Computed values

Formula & Symmetry & System & Method & Remark & Result & experiment \\
\hline
Mo$_{2}$S$_{3}$Te & Pmn2$_{1}$ & neutral Te vacancy defect (VTe), 24 atoms per supercell & DFT-LDA & - & calculated widest gap near the Fermi level 0.280 eV; calculated gap between filled and empty levels 0.280 eV & - \\
BaO$_{9}$Sr$_{2}$Ti$_{3}$ & P4/mmm & neutral O self-interstitial (O$_{\mathrm{i}}$), 30 atoms per supercell & HSE06 hybrid DFT & doubtful: the cell's symmetry or starting geometry may have kept it from a lower structure & calculated widest gap near the Fermi level 2.336 eV; calculated gap between filled and empty levels 2.336 eV; largest spin moment on one atom 1.189 μB & - \\
AsGa$_{4}$P$_{3}$ & R3m & substitutional Sn impurity at the P site (SnP) (site 1 of 3), 1-in-12 replacement & DFT (PBE) & doubtful: the moment doesn't fit the electron count, so bands are partly filled on this k-mesh & calculated widest gap near the Fermi level 0.460 eV; calculated gap between filled and empty levels 0.000 eV & GaP0.75As0.25 (alloy, F-43m): band gap 2.12 eV (300 K, indirect, single-crystal epitaxial film, optical measurement) \\
AsPSiZn & Cc & - & r2SCAN meta-GGA & - & calculated widest gap near the Fermi level 1.425 eV; calculated gap between filled and empty levels 1.425 eV & - \\
rock-salt SeSr & Fm$\bar{3}$m & neutral Se self-interstitial (Se$_{\mathrm{i}}$), 32 atoms per supercell & PBE0 & - & calculated widest gap near the Fermi level 3.514 eV; calculated gap between filled and empty levels 3.514 eV & undoped SeSr (NaCl type, Fm-3m): band gap 3.81 eV (single crystal, 2 K, indirect, X conduction band to Γ valence band) \\
AlGa$_{5}$N$_{6}$ & R3 & - & r2SCAN meta-GGA & - & calculated widest gap near the Fermi level 2.748 eV; calculated gap between filled and empty levels 2.748 eV & - \\
GaAlB2N4 & P3m1 & - & DFT (PBEsol) & - & calculated widest gap near the Fermi level 3.486 eV; calculated gap between filled and empty levels 3.486 eV & - \\
Cd$_{4}$Se$_{3}$Te & P3m1 & substitutional In impurity at the Cd site (InCd) (site 2 of 4), 1-in-16 replacement & DFT (PBEsol) & - & calculated widest gap near the Fermi level 0.232 eV; calculated gap between filled and empty levels 0.000 eV & - \\
wurtzite SeZn & - & neutral Se vacancy defect (VSe), 36 atoms per supercell & PBE0@PBE & - & calculated widest gap near the Fermi level 3.233 eV; calculated gap between filled and empty levels 3.233 eV & undoped SeZn (wurtzite, P63mc): band gap 2.8 eV (0 K, direct) \\
high-temperature tetragonal NbO$_{5}$P & - & neutral Nb vacancy defect (VNb), 28 atoms per supercell & DFT (PBEsol) & - & calculated widest gap near the Fermi level 2.536 eV; calculated gap between filled and empty levels 0.000 eV & - \\
rhombohedral alite (Ca$_{3}$O$_{5}$Si) & - & - & HSE06@PBE & - & calculated widest gap near the Fermi level 4.796 eV; calculated gap between filled and empty levels 4.796 eV & - \\
thortveitite-type Cd$_{2}$O$_{7}$V$_{2}$ & - & substitutional P impurity at the O site (P$_{\mathrm{O}}$) (site 1 of 3), 1-in-21 replacement & DFT (PBE) & - & calculated widest gap near the Fermi level 0.966 eV; calculated gap between filled and empty levels 0.322 eV & - \\
ScTaO4 & Pnc2 & Hf substituting for Sc, 1 in 4 & r2SCAN+D3(BJ)-ATM & - & calculated widest gap near the Fermi level 3.866 eV; calculated gap between filled and empty levels 0.000 eV & - \\
O$_{4}$SiSn & Cmmm & neutral Sn antisite on the Si site (SnSi), 24 atoms per supercell & HSE03 & - & calculated widest gap near the Fermi level 3.942 eV; calculated gap between filled and empty levels 3.942 eV & - \\
2H-CuGaO2 & P63/mmc & - & HSE06 hybrid DFT & - & calculated widest gap near the Fermi level 2.419 eV; calculated gap between filled and empty levels 2.419 eV & CuGaO2 (phase not stated): optical gap 3.6 eV (direct absorption edge, at F and L points) \\
Mg4SSe3 & R3m & Sb substituting for Se (site 1 of 3), 1 in 12 & DFT-LDA & doubtful: the moment doesn't fit the electron count, so bands are partly filled on this k-mesh & calculated widest gap near the Fermi level 1.111 eV; calculated gap between filled and empty levels 0.000 eV & - \\
AsCuH$_{2}$O$_{4}$ & Pna2$_{1}$ & neutral O vacancy defect (VO) (site 1 of 4), 32 atoms per supercell & DFT (PBE) & - & calculated widest gap near the Fermi level 0.864 eV; calculated gap between filled and empty levels 0.864 eV & - \\
GaInO$_{4}$Zn & R3m & substitutional Sn impurity at the Ga site (SnGa), 1-in-4 replacement & r2SCAN meta-GGA & - & calculated widest gap near the Fermi level 1.354 eV; calculated gap between filled and empty levels 0.000 eV & undoped GaInO4Zn (R-3m): band gap 3.5 eV (single crystal) \\
GePt$_{2}$SiTi$_{2}$ & R3m & - & TASK & - & calculated widest gap near the Fermi level 1.200 eV; calculated gap between filled and empty levels 1.200 eV & - \\
CdTe$_{2}$Zn & P$\bar{4}$m2 & substitutional Bi impurity at the Cd site (BiCd), 12.5% Bi-doped & DFT (PBEsol) & - & calculated widest gap near the Fermi level 0.936 eV; calculated gap between filled and empty levels 0.000 eV & - \\
CdPbSSe & R3m & neutral Se antisite on the Pb site (SePb), 28 atoms per supercell & DFT (PBEsol) & - & calculated widest gap near the Fermi level 1.068 eV; calculated gap between filled and empty levels 1.068 eV & - \\
BrI$_{5}$Pb$_{3}$ & P3m1 & substitutional Te impurity at the I site (TeI) (site 1 of 5), 1-in-20 replacement & revTPSS & - & calculated widest gap near the Fermi level 1.911 eV; calculated gap between filled and empty levels 0.054 eV & - \\
C$_{2}$GePb & P$\bar{4}$m2 & neutral Pb vacancy defect (VPb), 32 atoms per supercell & DFT (PBEsol) & - & calculated widest gap near the Fermi level 0.302 eV; calculated gap between filled and empty levels 0.000 eV & - \\
MoS$_{3}$SeW & P3m1 & substitutional Ta impurity at the W site (TaW), 1-in-4 replacement & GFN1-xTB (tight binding) & - & calculated widest gap near the Fermi level 1.124 eV; calculated gap between filled and empty levels 0.000 eV & - \\